Simulation summary

The reaction Mg-O + H2O → Mg-OH + H-O of one molecule with one Mg-O bond in vitreous CaMgSi2O6 (at one 2.1 Å bond picked for a low transition state, with the attacked Mg bonded to 4 O, and the leaving O to 1 Si, 1 Mg and 2 Ca at angles of 92°, 97° and 110° to the bond, with the molecule beside it, before it reacts) was studied in r²SCAN+rVV10 (remark: a learned potential made the glass; other bonds change too), where its Mg···O separation of the attacked centre and the leaving atom equals 3.56 Å, its distance between the attacked Mg and the O of the molecule equals 2.04 Å, its r(O_mol···H_transferred) equals 1.08 Å and its separation between the departing oxygen and the hydrogen being transferred equals 1.43 Å.